magnesium metasilicate post-perovskite, uniaxial strain ε = +1.2% along [100] by DD-RSH-CAM → computed direct band gap 8.840 eV; vs experiment: unstrained MgSiO3 (enstatite, Pbca): band gap 8.8 eV (300 K, normal-incidence specular reflectance)
Al3Zn5La2 (P-4m2) by PBEsol (remark: without LO-TO splitting) → highest phonon wavenumber at q = 0 (without LO–TO splitting) 335 cm-1
Ca2Au2Ga3Al (Cm), at 8 GPa by SCAN → DOS near EF (about ±0.2 eV) 0.270 states/eV per atom
Fe3Cd2Ge (R-3m) by PBEsol → E_f 0.10 eV atom⁻¹